{"formula": "gaseous CuCp", "case": "name: (cyclopentadienyl)copper", "xc": "ωB97M-V//ωB97X-D3(BJ)", "change in the cation's energy on relaxing from the neutral's geometry [eV]": -0.10}
{"formula": "gaseous Zn(OAc)", "case": "name: (acetato)zinc", "xc": "ωB97M-V//ωB97X-D3(BJ)", "change in the cation's energy on relaxing from the neutral's geometry [eV]": -0.26, "change in the anion's energy on relaxing from the neutral's geometry (the anion is rearranged) [eV]": -0.43}
{"formula": "gaseous Ni(CO)3(CNMe)", "case": "name: tricarbonyl(methyl isocyanide)nickel", "xc": "ωB97M-V//ωB97X-D3(BJ)", "change in the cation's energy on relaxing from the neutral's geometry [eV]": -0.60}
{"formula": "gaseous TiMeF", "case": "name: fluoro(methyl)titanium", "xc": "ωB97M-V//ωB97X-D3(BJ)", "change in the cation's energy on relaxing from the neutral's geometry [eV]": -0.21, "change in the anion's energy on relaxing from the neutral's geometry [eV]": -0.02}